Computed values

interstitial H in a-InGaZnO₄ cooled at a rate of 270 K ps⁻¹, Q = +1, μ_3-hydroxo, r(M–O) = 1.89, 2.00, 2.48 Å for M = Ga, Zn, In, shortest r(H···O′) = 1.56 Å; r2SCAN (remark: a learned potential made the glass; this method's wavenumbers just missed their lab check); O-H stretching mode frequency (harmonic) 2689 cm^-1; O–H bond distance 1.017 Å; Bader charge on H 0.63 e